First-principles data

clean (0001) surface of β-Si3N4, Pt atom (bonded to 5 C, and to N of the surface) of intact adsorbed Pt(MeCp)Me3, coverage 0.67 per nm²; r2SCAN+rVV10 (remark: the surface is metastable, as it has a lower form; partly dissociated, with a bond stretched by over 18%; at best metastable, as a reacted form is lower); shortest Pt-C bond distance: 1.99 angstrom; maximum Pt–C bond length: 2.51 angstrom; Pt–N(surf) bond length: 2.30 angstrom; Δz above the uppermost heavy atom of the adsorbate-free surface: 2.1 angstrom